Calculated properties

At the MACE-MPA-0 (machine-learned potential) level, Hf3Zr4Sn (Pmm2) shows a lowest optical phonon at the zone centre (negative if imaginary) of 43.87 cm⁻¹.

At the r2SCAN level, tetragonal Al4 As1 P3 (P4̄m2, #115) shows a lowest optical phonon at the zone centre (negative if imaginary) of 103.4 cm⁻¹.

According to EAM (force field), Fe2Pt2PdNi3 (Pmm2) has a lowest optical phonon at the zone centre (negative if imaginary) of 92.90 cm⁻¹.

At the LDA level, trigonal Al1 B1 N1 P1 (P3m1, #156) (+2% equibiaxial strain in (0001)) shows a lowest optical phonon at the zone centre (negative if imaginary) of 181.8 cm⁻¹.

At the rigid-ion Morse (force field) level, tetragonal SrSnO3 (I4/mcm) shows a lowest optical phonon at the zone centre (negative if imaginary) of -25.26 cm⁻¹.

According to PBE, rhombohedral aluminium carbide (R3̄m, #166) (+3.6% equibiaxial strain in (112̄0)) has a lowest optical phonon at the zone centre (negative if imaginary) of 166.3 cm⁻¹.

At the PBEsol level, tetragonal Al1 As2 Ga1 (P4̄m2, #115) shows a lowest optical phonon at the zone centre (negative if imaginary) of 71.00 cm⁻¹.

At the PET-OMat-S (machine-learned potential) level, trigonal Al2 Cu1 (P3̄m1, #164) (-1% equibiaxial strain in (0001)) shows a lowest optical phonon at the zone centre (negative if imaginary) of 113.2 cm⁻¹.

According to PBE, monoclinic Cs1 H4 Li1 O5 S1 (Cm, #8) (+3% equibiaxial strain in (001)) has a lowest optical phonon at the zone centre (negative if imaginary) of 39.54 cm⁻¹, a mean electronic relative permittivity of 2.387 and a long-wavelength refractive index (mean over directions) of 1.545.

According to PBE, cubic WO₃ (tungstic oxide) (Pm3̄m, #221) (-1% uniaxial strain parallel to [001]) has a lowest optical phonon at the zone centre (negative if imaginary) of -316.2 cm⁻¹.

At the PBE+D3(BJ) level, rhombohedral Ga1 In1 S2 (R3m, #160) (in the unit cell of InGaSe₂) shows a lowest optical phonon at the zone centre (negative if imaginary) of 56.74 cm⁻¹.

At the MACE-MPA-0 (machine-learned potential) level, trigonal Al1 As3 Ga2 (P3m1, #156) (uniaxially strained by +2% along [112̄0], zero transverse strain) shows a lowest optical phonon at the zone centre (negative if imaginary) of 52.68 cm⁻¹.

At the vdW-DF-cx level, tetragonal BaSe₃ (barium triselenide) (P4̄2₁m, #113) (+1.5% equibiaxial strain in (001)) shows a lowest optical phonon at the zone centre (negative if imaginary) of 55.84 cm⁻¹.

At the MACE-MPA-0 (machine-learned potential) level, rhombohedral Al1 Bi2 O6 Sc1 (R3, #146) (remark: doubtful: it relaxed to a cell whose proportions differ from the given one's by over 8%) shows a lowest optical phonon at the zone centre (negative if imaginary) of 91.35 cm⁻¹.

According to MACE-MPA-0 (machine-learned potential), hexagonal Ag1 In2 Ni3 (P6̄m2, #187) has a lowest optical phonon at the zone centre (negative if imaginary) of 52.28 cm⁻¹.

According to PET-OMAD-S (machine-learned potential), orthorhombic O12 Te1 W3 (Amm2, #38) has a lowest optical phonon at the zone centre (negative if imaginary) of -118.4 cm⁻¹.

At the PET-OMAD-S+D3(BJ) (machine-learned potential) level, trigonal Cd1 Mg1 Se3 Zn1 (P3m1, #156) shows a lowest optical phonon at the zone centre (negative if imaginary) of 19.68 cm⁻¹.

At the PW91 level, monoclinic Al4 As3 P1 (Cm, #8) shows a lowest optical phonon at the zone centre (negative if imaginary) of 78.82 cm⁻¹.

At the r2SCAN level, cubic barium titanium oxide (Pm3̄m, #221) (uniaxially strained by +1% along [110], zero transverse strain) shows a lowest optical phonon at the zone centre (negative if imaginary) of -250.7 cm⁻¹, a mean electronic relative permittivity of 6.060 and a long-wavelength refractive index (mean over directions) of 2.462. As measured, unstrained BaTiO3 (P4mm) has an electronic permittivity of 5.8 (square of refractive index). As measured, unstrained BaTiO3 (cubic perovskite, Pm-3m) has a refractive index of 2.4 (single crystal).

At the PBE+D3(BJ) level, hexagonal Mo2 S1 Se3 (P6̄m2, #187) shows a lowest optical phonon at the zone centre (negative if imaginary) of 20.62 cm⁻¹.

According to PET-OMat-S (machine-learned potential), CoPtSi4 (P4/mmm) has a lowest optical phonon at the zone centre (negative if imaginary) of 120.5 cm⁻¹.

According to PET-OMat-S (machine-learned potential), rhombohedral Bi2 Fe1 O6 Sc1 (R3, #146) (+1.5% equibiaxial strain in (0001)) (remark: not the ground state) has a lowest optical phonon at the zone centre (negative if imaginary) of 74.69 cm⁻¹.

According to PBEsol, tetragonal C1 Hf1 N2 V2 (I4/mmm, #139) has a lowest optical phonon at the zone centre (negative if imaginary) of 126.3 cm⁻¹.

At the PBEsol level, CuPt-ordered Ga2PAs (R3m) (-1% biaxial strain in the (0001) plane) shows a lowest optical phonon at the zone centre (negative if imaginary) of 66.74 cm⁻¹.

At the MACE-MPA-0 (machine-learned potential) level, CuPt-type InGaAs₂ (+2% equibiaxial strain in (0001)) shows a lowest optical phonon at the zone centre (negative if imaginary) of 51.38 cm⁻¹.

According to PBE, trigonal Mg1 O2 Zn1 (P3m1, #156) (-1% equibiaxial strain in (0001)) has a lowest optical phonon at the zone centre (negative if imaginary) of 127.1 cm⁻¹ and a mean electronic relative permittivity of 3.742.

At the PBE level, orthorhombic Ta1 Ti1 (Cmmm, #65) (+2.4% uniaxial strain parallel to [100]) shows a lowest optical phonon at the zone centre (negative if imaginary) of -44.38 cm⁻¹.

At the PBEsol+D3(BJ) level, an atomically thin sheet of BP (boron phosphide) shows a lowest optical phonon at the zone centre (negative if imaginary) of 298.4 cm⁻¹.

According to r2SCAN, cubic Ag2 Li1 Sb1 (Fm3̄m, #225) has a lowest optical phonon at the zone centre (negative if imaginary) of 77.94 cm⁻¹.

According to SevenNet-l3i5 (machine-learned potential), MgSc2O4 (I4/mmm) has a lowest optical phonon at the zone centre (negative if imaginary) of -211.9 cm⁻¹.

According to LDA, orthorhombic As2 Nb1 Ta1 (Imm2, #44) has a lowest optical phonon at the zone centre (negative if imaginary) of 135.7 cm⁻¹.

At the PBE+D3(BJ) level, 1T-hafnium diselenide (+4.5% [112̄0]/[0001] shear strain) shows a lowest optical phonon at the zone centre (negative if imaginary) of 92.07 cm⁻¹.